Simulation summary

Within LDA, the (100) surface plane of CaTiF₆ (calcium fluorotitanate) (#12) (12.3 Å thick film) is found to have a conduction band minimum below the vacuum level of 4.86 eV. Within PBEsol, the (100) surface plane of Cs₃ReO₄ (#121) (16.8 Å thick film) is found to have a conduction band minimum below the vacuum level of 2.13 eV. Within r2SCAN+D4, a free-standing 2D crystal of Sb₂SSe₂ (#166) (1-layer) is found to have a conduction band minimum below the vacuum level of 4.78 eV. Within PBEsol+D3(BJ), the (001) surface plane of BaCaSn (#62) (14.3 Å thick film) is found to have a conduction band minimum below the vacuum level of 0.97 eV. Within PBEsol, the (112̄0) surface plane of ordered InP₀.₇₅Sb₀.₂₅ (#160) (4.3 Å thick film) is found to have a conduction band minimum below the vacuum level of 3.64 eV. The (100) surface plane of layered perovskite NaLaTiO₄ (5.6 Å thick film) was studied in PBEsol, where its conduction band minimum below the vacuum level equals 2.18 eV. Within SOGGA, the (110) surface plane of Pb₃SnSe₃Te (#99) (15.7 Å thick film) is found to have a conduction band minimum below the vacuum level of 3.89 eV. The (110) surface of KHSeO3 (P-1) (10.0 Å film) was studied in PBEsol, where its conduction band minimum below the vacuum level equals 2.34 eV. When InP (F-43m) is measured, the electron affinity is 4.38 eV (p-type). Within PBEsol, the (001) surface plane of InP (indium monophosphide) (#136) (14.6 Å thick film) is found to have a conduction band minimum below the vacuum level of 4.39 eV. A sheet of Pt2Se3Te (P21/m) (1 layer) was studied in r2SCAN+D3(BJ), where its conduction band minimum below the vacuum level equals 4.86 eV. The (001) surface of Cs4RuO4 (I4/m) (11.8 Å film) was studied in r2SCAN (remark: not the ground state), where its conduction band minimum below the vacuum level equals 1.45 eV. The (100) surface plane of In₃P₂As (#31) (4.2 Å thick film) was studied in r2SCAN+D4+SOC, where its conduction band minimum below the vacuum level equals 3.52 eV. Within r2SCAN+rVV10, the (010) surface plane of NaMn₃O₆ (#12) (12.6 Å thick film) is found to have a conduction band minimum below the vacuum level of 4.15 eV. The (112̄0) surface plane of InAl₃P₂Sb₂ (#160) (10.5 Å thick film) was studied in N12-SX, where its conduction band minimum below the vacuum level equals 4.03 eV. Within LDA, the (001) surface plane of CaSnF₆ (#225) (4.2 Å thick film) is found to have a conduction band minimum below the vacuum level of 3.83 eV. A (112̄0) slab of Y₂CF₂ (thickness ≈ 7 Å, indices referred to the ordered cell, Bi substituted for the outermost Y) was studied in r2SCAN, where its conduction band minimum below the vacuum level equals 2.75 eV. The neutral point defect Vac_S (site 2 of 5) in a sheet of Sn₄GeS₅Se₅ (30-atom supercell) was studied in PBEsol (remark: doubtful), where its conduction band minimum below the vacuum level equals 5.22 eV. Within HISS, the point defect Te_Se (site 1 of 2) in a sheet of In₂SSe₂ (1 in every 8 substituted) is found to have a conduction band minimum below the vacuum level of 4.31 eV. The (010) surface of LaCuO3 (Pbcm) (12.6 Å film) was studied in r2SCAN, where its conduction band minimum below the vacuum level equals 4.01 eV. The (010) surface plane of CeCoC₂ (#9) (5.2 Å thick film) was studied in HSE06, where its conduction band minimum below the vacuum level equals 2.72 eV. Within PBEsol, the (100) surface plane of LaInOSe₂ (#129) (4.1 Å thick film) is found to have a conduction band minimum below the vacuum level of 3.55 eV. Within PBEsol, the (001) surface of BaH4O2Br2 (C2/c) (15.2 Å film) is found to have a conduction band minimum below the vacuum level of 2.08 eV. Within r2SCAN, the (101̄0) surface plane of β-tricalcium dinitride (5.3 Å thick film) is found to have a conduction band minimum below the vacuum level of 2.30 eV. The (100) surface of KMoPO5Cl (P4/nmm) (12.9 Å film) was studied in r2SCAN, where its conduction band minimum below the vacuum level equals 4.60 eV. Within HSE06+D3, a free-standing 2D crystal of Al₂Si₂P₃Br₃ (#157) (4L) (remark: doubtful) is found to have a conduction band minimum below the vacuum level of 4.15 eV. Within r2SCAN, the (010) surface plane of BeHgZnTe₃ (#44) (6.4 Å thick film) is found to have a conduction band minimum below the vacuum level of 3.76 eV. Within optB88-vdW, a free-standing 2D crystal of ordered SnS₀.₅Se₁.₅ (#2) (2L) is found to have a conduction band minimum below the vacuum level of 5.49 eV. The (010) surface plane of SnGe₂Se₂Te (#36) (9.1 Å thick film) was studied in LDA, where its conduction band minimum below the vacuum level equals 4.05 eV. A free-standing 2D crystal of AsP₃ (#6) (3L) was studied in HSE12 (remark: doubtful), where its conduction band minimum below the vacuum level equals 3.84 eV. The (110) surface of La2Ti2O7 (C2/m) (11.6 Å film) was studied in vdW-DF2, where its conduction band minimum below the vacuum level equals 2.71 eV. The (010) surface plane of Cs₅H₄Br (#12) (9.1 Å thick film) was studied in r2SCAN+D3(BJ), where its conduction band minimum below the vacuum level equals 0.46 eV. The (11-20) surface of RbLiGeF6 (P312) (10.4 Å film) was studied in HISS+SOC, where its conduction band minimum below the vacuum level equals 2.55 eV.